Simulation summary

Calculations on Zr(i) diffusion in diamond-cubic germanium (path: the lowest for long-range travel, charge +2) with r2SCAN (remark: this method missed its lab check) yield a migration energy Em at ΔV/V0 = -1.5% (hydrostatic) of 1.644 eV, a migration energy Em at ΔV/V0 = +1.5% (hydrostatic) of 1.483 eV, an activation energy for migration in the most favorable orientation, (001) biaxial strain of -2% of 1.667 eV, an activation energy for migration in the most favorable orientation, (001) biaxial strain of +2% of 1.408 eV, an activation energy for migration in the most favorable orientation, uniaxially stressed along [110] to -1% strain of 1.589 eV and an activation energy for migration in the most favorable orientation, uniaxially stressed along [110] to +1% strain of 1.524 eV.

With transition-state theory on ωB97M-V//r2SCAN+rVV10, we obtain for the reaction O-H* + Hf(NMe2)4 → O-Hf(NMe2)3* + HNMe2 (Hf(NMe2)4 = tetrakis(dimethylamido)hafnium) at a full inhibitor layer of (diethylamino)trimethylsilane (bound by SiMe3(NEt2) + H* → SiC3H9* + C4H11N; 2.5 per nm²), less one molecule per cell, on amorphous HfO2 surface bearing 6.7 OH groups per nm² (1.19 nm² cell, gas at 10 Pa) (remark: not checked against measurements; from a constrained structure, not a true saddle; includes a rearrangement of the surface; one patch of a glass that a learned potential made; the top may be a constrained point on the way into the layer; with estimated vibrations) a base-10 logarithm of the per-site net rate in s⁻¹ at 150 °C, assuming no competing reactions of 4.1, a base-10 logarithm of the per-site net rate in s⁻¹ at 250 °C, assuming no competing reactions of 4.1 and a base-10 logarithm of the per-site net rate in s⁻¹ at 350 °C, assuming no competing reactions of 3.6.

With B2GP-PLYP-D3(BJ)//ωB97X-D3(BJ), we obtain for the gas-phase dissociation SiCl2(PMe3) → SiCl2 + PMe3 (remark: not checked against measurements) a ΔE_diss(0 K) of 1.18 eV.

With r2SCAN-D4//ωB97X-D3(BJ), we obtain for gaseous TiCl(NH2)2 (name: diamidochlorotitanium) (remark: not checked against measurements; a ground state's spin is unsure) an adiabatic EA of 0.41 eV and a VDE (anion) of 0.87 eV.

With ωB97X-D3(BJ), we obtain for the reactant complex of the gas-phase oxygen transfer Ir(EtCp) + N2O → IrO(EtCp) + N2 (triplet) an entropy difference ΔS vs. free reactants (298 K, 1 bar) of -147.9 J/(mol K), a length of the shorter additional bond between the reactants (Ir-N) of 1.84 angstrom, a Mayer bond order of the shorter additional Ir-N bond between the two reactants of 1.31, an Ir···N separation in the longer of the additional bonds joining the reactants of 3.03 angstrom, a Mayer bond order of the longer additional Ir-N bond between the two reactants of 0.13 and a sum of Hirshfeld atomic charges Σq over the fragment from reactant 1 of 0.22 e.

With r2SCAN+rVV10, we obtain for a Hf atom (in a molecule with no bond to the surface; bonded to O and 11 C) of intact adsorbed Hf(MeCp)2Me(OMe) on OH-terminated α-cristobalite SiO2(101) bearing 4.9 single Si–OH groups per square nanometer (coverage 0.61 per nm²) a r(Hf-O) of 2.01 angstrom, a smallest bond length d(Hf–C) of 2.25 angstrom, a length of the longest hafnium–carbon bond of 2.59 angstrom and a height above the topmost non-hydrogen atom of the adsorbate-free surface of 2.9 angstrom.

With harmonic transition-state theory on optB88-vdW//rev-vdW-DF2, we obtain for the reaction Al(CH3)3F* → Al(CH3)3* + F* on Al-terminated RuAl(100) precovered with 16.7 F per nm² (1.07 nm² cell) (remark: the same calculation in rev-vdW-DF2 missed its lab check on clean surfaces' barriers; the surface itself rearranges; an adsorbed state may be short-lived; the barrier may be far too high, as the path may not begin at the reactant's lowest pose; the saddle has no imaginary mode on a rigid slab; the layer rearranges into a higher form than its reference, and a lower one may exist; the search may have missed a lower arrangement of the layer) a log₁₀ of the forward rate constant kf (s⁻¹) at 200 °C of 5.2, a log₁₀ of the forward rate constant kf (s⁻¹) at 300 °C of 6.4, a log₁₀ of the forward rate constant kf (s⁻¹) at 400 °C of 7.2 and a log₁₀(k_−1/s⁻¹), reverse step, per site with θ = 1 for each reacting adsorbate, T = 300 °C of 7.1.

Calculations on the aqueous oxidation of the Si-Si bond of Si(SiH3)(SnH3)(OH)-SiH3 (a cluster model of SiGeSn) by HO2⁻ (3 further explicit waters, etchant at 1 mol/L, multistep oxidation) with PBE0-D3(BJ)/SMD//B3LYP-D4 (remark: this method missed its lab check; the change with temperature is unreliable; a lower path may exist) yield a log10(k_Eyring/s⁻¹) per bond at 80 °C with 1 mol/L etchant of 5.4.